Formula & Space group & Case & Functional & Remark & Lower of the HSE06 electron and hole injection barriers from GaAs [eV] & HSE06 valence band offset (hole barrier) from GaAs at the most stable surface [eV] & ΔE_c relative to GaAs (HSE06, most stable surface) [eV] \\
\hline
NaTbSe2 & I41/amd & (100)-oriented surface & band alignment (HSE06, as a correction to r²SCAN+rVV10) & 4f levels left out & 0.08 & 0.08 & 0.89 \\